DFT results

Crystal, Case, Method, Remark, net Bader charge of the hafnium atom in the ground state [e], "Bader charge on core-ionised Hf, counting the hole's positive charge [e]"
fluorinated monoclinic HfO₂(1̄11) surface (18.3 F/nm²), "surface Hf atom (bonded to 3 O and 4 F, and to O of the adsorbate; 2.1 Å below the adsorbate-free surface's top heavy atom) beside intact adsorbed hexafluoroacetylacetone (enol), surface concentration Γ = 0.76 nm⁻²", r²SCAN on r²SCAN+rVV10 geometries, "the surface is metastable, as it has a lower form; a bond of the surface opens", 2.74, 2.91